## cesium hexachlorostannate(IV) [P-3m1, trigonal]
PET-MAD-S 1.6+D3(BJ) (machine-learned potential) results
formation enthalpy: -1.85 eV atom⁻¹